Calculated properties

Al3As2Sb [P3m1] / PBE / incompressibility: 59 GPa
O$_{9}$Pb$_{3}$SnZr$_{2}$ [P4/mmm, No. 123], at p = 4 GPa / r2SCAN / lattice constant a: 4.114 Å / unit-cell parameter c: 12.27 Å / crystallographic density D$_{x}$: 8.535 g/cm^3 / mean nearest-neighbor separation: 2.210 Å / average distance from the Pb site to its 12 nearest neighbors: 2.903 Å